DFT results

Q: What does PBEsol give for substitutional Ar (Pt site) at the 1/2⟨110⟩ dislocation of 60° character in Pt (space group Fm3̄m) (slip vector 1/2⟨110⟩ on (111), line sense along ⟨110⟩, one defect per 8.3 Å of dislocation length)?
A: The distance between Ar and its closest neighboring atom at the core is 2.81 Å, the Löwdin charge on Ar at the dislocation core is 0.14 e, the separation between the most favourable binding site and the centre of the dislocation core is 2.4 Å and the excess Voronoi cell volume at its preferred segregation site in the solute-free core is -1.8 %.